Computed values

Task: estimate the r²SCAN+D3(BJ) result for Sn4SSe7 in Pm.
Answer: ΔHf -0.5 eV/atom

Task: estimate the MACE-MPA-0 (machine-learned potential) result for Cd3In2SiO8 in No. 8.
Answer: ΔHf -1.5 eV/atom

Task: estimate the SevenNet-0 (machine-learned potential) result for Ni3Sn2Sb2 in No. 8.
Answer: ΔHf -0.2 eV/atom

Q: What does DFT-PBEsol give for NbTiCN in No. 160?
A: The ΔHf is -1.2 eV/atom.